Simulation summary

r2SCAN + spin-orbit coupling gives NaBiCrMoO8 (I-4, tetragonal) a valence-band spin splitting Δv of 19 meV and a spin-splitting energy ΔE (CB) of 79 meV. r2SCAN shifted to the HSE06 gap gives AmBrF (P4/nmm) a refractive index extrapolated to infinite wavelength of 2.06, an electronic contribution to the dielectric constant of 4.25, a RI at 589 nm of 2.16, an optical anisotropy Δn in the long-wavelength limit of 0.069, an optical anisotropy Δn (589 nm) of 0.095 and a direct-transition absorption onset at α = 1 × 10⁴ cm⁻¹ of 2.71 eV. hybrid DFT (HSE06) gives alpha-BaCu4S3 a theoretical E_gap of 1.68 eV. DFT (r2SCAN) gives Ca2MgF6 (P42/mnm, tetragonal) an atomic volume of 14.0 Å³ per atom.